| crystal | symmetry | case | method | remark | result |
|---|---|---|---|---|---|
| Sr3Ag2Ga7 | C2/m, No. 12 | V_{Sr}^0 (20-fold site), 36-atom supercell, elemental reference states | DFT (PBEsol) | - | defect formation energy 2.42 eV |
| Ba2Au6ZnGa | R-3m, No. 166 | - | DFT (PBEsol) | - | formation energy from the elements -0.48 eV/atom |
| Ca2CdBi2 | Cmc21, No. 36 | (1 0 0) face, slab thickness = 7.1 Å | hybrid DFT (HSE06) | - | calculated band gap 0.39 eV |
| ScGeBiTe4 | - | sheet | DFT (PBEsol) | doubtful | valence band maximum below the vacuum level 5.70 eV |